Computed values

DFT-r2SCAN predicts that In3Au3Ni3Pd in P3m1 has a lattice constant a of 4.324 Å, a lattice constant c of 10.66 Å, a density of 11.71 g/cm³ and a mean distance to the nearest neighbour of 2.584 Å.

DFT-r2SCAN predicts that Hf5Zr3N8 in P2/m has a lattice constant a of 5.574 Å, a lattice constant b of 3.206 Å, a lattice constant c of 10.65 Å, a density of 11.33 g/cm³, a mean distance to the nearest neighbour of 2.248 Å and a β of the conventional cell of 100.2 °.

rev-vdW-DF2+U predicts that C14H20CuF12N2O2 in P2/c has a net magnetic moment of 0.02 μB per atom.

DFT-r2SCAN gives SnCu2Te3 in Imm2 (+1.5% biaxial strain in the (010) plane) a density of states within about 0.2 eV of the Fermi level of 0.113 states/eV per atom, an energy relative to the unstrained cell of 3.900 meV/atom and a mean in-plane stress, positive in tension of 1.417 GPa.

DFT-r2SCAN gives AuAg7Ca2P4 in Pm (-1.2% biaxial strain in the (001) plane) a volume of 18.5 Å³ per atom.

HSE06+D3(BJ) predicts that NbHf2Te6 in C2/m has a density of states within about 0.2 eV of the Fermi level of 0.380 states/eV per atom.

rev-vdW-DF2 predicts that In2S2Se in R-3m (on the lattice of Sb2S2Se) has a bulk modulus of 20 GPa.

rMS-RPBEl predicts that GaCdTiMg in Pmmm has a formation energy of -0.20 eV per atom.

LAK gives ordered Ba0.5Ca0.5Zr0.5Ti0.5O3 in P4mm a computed band gap of 2.18 eV.

DFT-PBEsol predicts that Fe5Co2Pt in I-4m2 has a mean distance to the nearest neighbour of 2.441 Å, a lattice constant a of 3.985 Å and a lattice constant c of 11.74 Å.

DFT-r2SCAN gives Sc2TiZnN in P4/mmm a density of states within about 0.2 eV of the Fermi level of 0.444 states/eV per atom.

DFT-PBEsol predicts that RbLi3Al4H4 in Pm has a volume of 19.7 Å³ per atom.